Relaxed structures from a DFT study of Na on Ga's site in GaAs (F-43m)

They can include metastable forms, forms that only their symmetry keeps from distorting, and reference structures, such as a clean host or a free molecule. Many lattices were held, and may come from another functional. Learned potentials proposed many of the starting structures, and made any amorphous part.

A supercell with the defect (108 As, 107 Ga and 1 Na atoms, charge -1, net moment 1 μB), relaxed in HSE06:
216
Lattice="0 0 -17.0037 17.0042 0 0 0 -17.0043 0" pbc="T T T"
Ga 11.319 -16.928 -16.992
Ga 2.832 -14.168 -16.997
Ga 14.094 -14.155 -16.992
Ga 16.991 -11.348 -16.99
Ga 11.334 -5.666 -16.998
Ga 8.514 -2.821 -16.99
As 15.937 -1.764 -15.935
As 1.413 -15.563 -15.563
As 7.09 -15.587 -15.586
As 12.727 -15.562 -15.615
As 15.584 -12.771 -15.584
As 4.255 -12.75 -15.587
As 9.903 -12.738 -15.585
As 1.417 -9.921 -15.588
As 7.083 -9.917 -15.589
As 12.753 -9.924 -15.586
As 4.269 -7.103 -15.593
As 9.916 -7.089 -15.586
As 15.586 -7.09 -15.586
As 1.466 -4.3 -15.589
As 7.087 -4.251 -15.588
As 12.729 -4.247 -15.563
As 4.256 -1.416 -15.586
As 9.936 -1.414 -15.585
Na 14.387 -0.221 -14.38
Ga 5.672 -14.172 -14.169
Ga 11.345 -14.18 -14.217
Ga 14.17 -11.354 -14.169
Ga 2.852 -11.319 -14.167
Ga 8.497 -11.331 -14.175
Ga 0.001 -8.508 -14.166
Ga 5.676 -8.51 -14.167
Ga 11.338 -8.506 -14.169
Ga 2.87 -5.703 -14.159
Ga 8.485 -5.687 -14.167
Ga 14.173 -5.665 -14.173
Ga 5.674 -2.835 -14.166
Ga 2.832 -0.003 -14.173
Ga 8.519 0 -14.169
Ga 16.998 -14.149 -14.096
Ga 0.076 -2.91 -14.115
Ga 11.314 -2.829 -14.096
As 4.249 -15.586 -12.753
As 9.939 -15.591 -12.757
As 7.089 -12.755 -12.752
As 12.756 -12.774 -12.757
As 9.921 -9.923 -12.752
As 15.586 -9.923 -12.753
As 12.753 -7.083 -12.753
As 7.089 -1.416 -12.753
As 15.624 -15.557 -12.728
As 1.45 -12.718 -12.749
As 4.262 -9.911 -12.747
As 1.417 -7.088 -12.749
As 7.076 -7.096 -12.747
As 4.254 -4.251 -12.748
As 9.884 -4.284 -12.748
As 15.564 -4.246 -12.732
As 12.721 -1.455 -12.728
As 1.413 -1.393 -12.732
Ga 16.996 -16.93 -11.32
Ga 2.835 -14.165 -11.33
Ga 8.518 -14.183 -11.348
Ga 14.216 -14.18 -11.347
Ga 11.349 -11.352 -11.348
Ga 0.003 -11.336 -11.33
Ga 5.674 -11.34 -11.335
Ga 2.835 -8.503 -11.331
Ga 8.506 -8.508 -11.335
Ga 14.17 -8.505 -11.338
Ga 5.669 -5.669 -11.331
Ga 11.331 -5.668 -11.331
Ga 16.998 -5.665 -11.335
Ga 2.831 -2.828 -11.335
Ga 8.502 -2.837 -11.33
Ga 14.096 -2.826 -11.32
Ga 5.671 0 -11.337
Ga 11.345 -0.045 -11.347
As 1.449 -15.584 -9.887
As 7.088 -15.587 -9.921
As 12.757 -15.591 -9.941
As 4.257 -12.751 -9.917
As 9.923 -12.757 -9.923
As 15.587 -12.738 -9.905
As 1.42 -9.916 -9.914
As 7.087 -9.921 -9.917
As 12.752 -9.922 -9.921
As 4.25 -7.084 -9.916
As 9.917 -7.091 -9.917
As 15.587 -7.088 -9.916
As 7.082 -4.254 -9.914
As 12.75 -4.283 -9.887
As 1.413 -4.247 -9.919
As 4.254 -1.416 -9.916
As 9.903 -1.416 -9.904
As 15.583 -1.412 -9.939
Ga 2.851 -17.001 -8.486
Ga 0.003 -14.165 -8.503
Ga 5.674 -14.17 -8.505
Ga 11.349 -14.183 -8.518
Ga 2.837 -11.336 -8.502
Ga 8.508 -11.342 -8.507
Ga 14.175 -11.331 -8.497
Ga 0.002 -8.501 -8.501
Ga 5.67 -8.503 -8.502
Ga 11.336 -8.508 -8.505
Ga 2.831 -5.665 -8.505
Ga 8.503 -5.671 -8.502
Ga 14.167 -5.685 -8.486
Ga 5.667 -2.836 -8.501
Ga 11.331 -2.837 -8.504
Ga 16.99 -2.82 -8.515
Ga 8.496 -0.004 -8.496
Ga 14.17 0.001 -8.52
As 4.262 -15.582 -7.077
As 9.921 -15.587 -7.09
As 15.586 -15.586 -7.09
As 7.087 -12.752 -7.087
As 12.752 -12.755 -7.09
As 1.42 -12.749 -7.083
As 4.252 -9.918 -7.084
As 9.918 -9.921 -7.087
As 15.59 -9.916 -7.082
As 1.418 -7.083 -7.085
As 7.084 -7.086 -7.084
As 12.748 -7.096 -7.077
As 4.249 -4.252 -7.085
As 9.915 -4.254 -7.083
As 15.588 -4.25 -7.088
As 1.416 -1.417 -7.088
As 7.081 -1.42 -7.082
As 12.753 -1.415 -7.09
Ga 0 -17 -5.674
Ga 5.675 -17.001 -5.674
Ga 2.835 -14.166 -5.669
Ga 8.506 -14.17 -5.674
Ga 14.17 -14.172 -5.671
Ga 0.002 -11.336 -5.668
Ga 5.67 -11.337 -5.669
Ga 11.336 -11.34 -5.674
Ga 2.834 -8.502 -5.668
Ga 8.503 -8.504 -5.669
Ga 14.166 -8.509 -5.674
Ga -0.001 -5.665 -5.673
Ga 5.668 -5.668 -5.668
Ga 11.332 -5.669 -5.669
Ga 2.831 -2.833 -5.673
Ga 8.502 -2.836 -5.668
Ga 14.166 -2.834 -5.674
Ga 11.338 0 -5.671
As 1.416 -15.583 -4.253
As 7.078 -15.582 -4.262
As 4.251 -12.751 -4.251
As 9.917 -12.752 -4.257
As 15.586 -12.749 -4.255
As 7.085 -9.919 -4.252
As 12.748 -9.912 -4.262
As 4.251 -7.085 -4.252
As 9.917 -7.085 -4.251
As 15.593 -7.1 -4.267
As 1.419 -4.253 -4.253
As 7.085 -4.253 -4.25
As 12.749 -4.25 -4.253
As 4.266 -1.423 -4.267
As 9.915 -1.416 -4.255
As 15.585 -1.415 -4.257
As 12.752 -15.586 -4.25
As 1.419 -9.919 -4.25
Ga 2.867 -16.993 -2.866
Ga 8.486 -17.001 -2.85
Ga 14.159 -5.7 -2.865
Ga 5.67 -14.166 -2.835
Ga 11.332 -14.165 -2.833
Ga 16.997 -14.168 -2.831
Ga 2.832 -11.339 -2.831
Ga 8.503 -11.337 -2.836
Ga 14.167 -11.321 -2.85
Ga -0.001 -8.507 -2.832
Ga 5.669 -8.503 -2.834
Ga 11.332 -8.504 -2.835
Ga 2.835 -5.669 -2.835
Ga 8.505 -5.666 -2.832
Ga 5.673 -2.834 -2.832
Ga 11.334 -2.827 -2.831
Ga 17.002 -2.832 -2.846
Ga 14.173 -0.002 -2.831
As 15.59 -4.293 -1.46
As 1.461 -1.419 -1.462
As 4.254 -15.582 -1.417
As 9.887 -15.584 -1.448
As 15.562 -15.563 -1.413
As 1.414 -12.752 -1.414
As 7.084 -12.749 -1.42
As 12.75 -12.722 -1.448
As 4.25 -9.92 -1.419
As 9.916 -9.918 -1.419
As 15.588 -9.921 -1.417
As 1.42 -7.088 -1.42
As 7.086 -7.085 -1.419
As 12.749 -7.088 -1.417
As 4.254 -4.254 -1.42
As 9.918 -4.248 -1.414
As 7.087 -1.418 -1.417
As 12.728 -1.391 -1.414
Ga 0.071 -16.943 -0.072
Ga 14.109 -2.902 -0.07
Ga 5.674 -17 -0.001
Ga 8.504 -14.165 -0.002
Ga 5.669 -11.336 -0.002
Ga 11.331 -11.338 -0.002
Ga 2.833 -8.507 0.001
Ga 8.502 -8.503 -0.001
Ga 14.166 -8.509 0
Ga 0 -5.68 0.002
Ga 5.673 -5.667 0.001
Ga 2.846 -2.834 0.001
